{"formula": "rock salt InSb", "sg": "Fm-3m, cubic", "case": "biaxial ε∥ = +1%, (001) plane", "xc": "PBEsol", "lowest optical-branch frequency at the BZ center (negative for an imaginary mode) [cm^-1]": 95.88}
{"formula": "KRbH2", "sg": "P4/mmm, tetragonal", "xc": "PET-OMAD-S (machine-learned potential)", "lowest optical-branch frequency at the BZ center (negative for an imaginary mode) [cm^-1]": 61.37}
{"formula": "GeTiO4", "sg": "I4_1md, tetragonal", "xc": "PBE", "lowest optical-branch frequency at the BZ center (negative for an imaginary mode) [cm^-1]": -35.39}
{"formula": "2H β-GaSe", "xc": "LDA", "lowest optical-branch frequency at the BZ center (negative for an imaginary mode) [cm^-1]": 19.21}
{"formula": "GaYN2", "sg": "P3m1, trigonal", "xc": "LDA", "lowest optical-branch frequency at the BZ center (negative for an imaginary mode) [cm^-1]": 120.8}
{"formula": "rammelsbergite (NiAs2)", "sg": "Pnnm", "xc": "r2SCAN", "lowest optical-branch frequency at the BZ center (negative for an imaginary mode) [cm^-1]": 125.3}
{"formula": "In4GaN5", "sg": "R-3m", "xc": "PET-MAD-S 1.6 (machine-learned potential)", "lowest optical-branch frequency at the BZ center (negative for an imaginary mode) [cm^-1]": 73.96}
{"formula": "VAgS3", "sg": "R3c, rhombohedral", "xc": "PBEsol", "lowest optical-branch frequency at the BZ center (negative for an imaginary mode) [cm^-1]": 72.88}
{"formula": "GaTlSeTe", "sg": "Fmmm, orthorhombic", "xc": "PET-OMAD-S (machine-learned potential)", "lowest optical-branch frequency at the BZ center (negative for an imaginary mode) [cm^-1]": 14.78}
{"formula": "Si2GeSn", "sg": "P3m1, trigonal", "case": "biaxial ε∥ = -2%, (0001) plane", "xc": "GFN1-xTB (tight binding)", "lowest optical-branch frequency at the BZ center (negative for an imaginary mode) [cm^-1]": 35.92}
{"formula": "FeZrH2", "sg": "Cmmm, orthorhombic", "xc": "MACE-MPA-0 (machine-learned potential)", "lowest optical-branch frequency at the BZ center (negative for an imaginary mode) [cm^-1]": -224.8}
{"formula": "GaAl4InN6", "sg": "P3m1, trigonal", "xc": "PET-OMat-S (machine-learned potential)", "lowest optical-branch frequency at the BZ center (negative for an imaginary mode) [cm^-1]": 76.56}
{"formula": "W2S3Se", "sg": "P-3m1", "case": "-1.2% biaxial strain in the (0001) plane", "xc": "GFN1-xTB (tight binding)", "lowest optical-branch frequency at the BZ center (negative for an imaginary mode) [cm^-1]": 15.94}
{"formula": "GeS", "case": "sheet, uniaxial ε = -1.5% along the shortest lattice translation", "xc": "SevenNet-0 (machine-learned potential)", "lowest optical-branch frequency at the BZ center (negative for an imaginary mode) [cm^-1]": 58.60}
{"formula": "Ni3Pt3Fe2", "sg": "P-4m2, tetragonal", "xc": "MACE-MPA-0 (machine-learned potential)", "lowest optical-branch frequency at the BZ center (negative for an imaginary mode) [cm^-1]": 90.04}
{"formula": "RuAl2", "sg": "Fm-3m, cubic", "case": "cell parameters taken from Al2Cu", "xc": "PET-OMAD-S (machine-learned potential)", "lowest optical-branch frequency at the BZ center (negative for an imaginary mode) [cm^-1]": 287.1}